DFT results

glassy Al0.34Zn0.29Si0.2Ge0.17Ox
functional: r2SCAN+rVV10
remark: a learned potential made the glass
density ρ: 3.771 g/cm^3
Young's modulus E: 90.6 GPa
average number of nearest neighbors per cation: 4.32
average nearest-neighbor bond length: 1.826 Å
energy of formation: -2.47 eV atom⁻¹

amorphous W72Zr28
functional: DFT-r2SCAN
remark: a learned potential made the glass
density ρ: 14.37 g/cm^3
mean number of nearest neighbours: 12.7
average nearest-neighbor bond length: 2.979 Å
energy of formation: 0.313 eV atom⁻¹